Calculated properties

r²SCAN+rVV10 gives the (001) surface of Ba3SnP3 [P21/c] (ending in Ba over Ba and Sn) a theoretical band gap energy at the crystal face of 0.07 eV.

r2SCAN gives the (100) surface plane of monoclinic BaMo2O9Te (outermost layer O (out of 3 O), subsurface 2 O (out of 3 O) and Mo2O) a theoretical band gap energy at the crystal face of 2.51 eV.

r²SCAN+rVV10 gives the (110) surface of antifluorite Rb2Se [Fm-3m] (ending in Rb2Se over Rb2Se) a theoretical band gap energy at the crystal face of 1.90 eV.

r2SCAN predicts that the (110) surface plane of monoclinic F5RhZn [C2/c] (outermost layer Zn, subsurface F) has a theoretical band gap energy at the crystal face of 0.91 eV.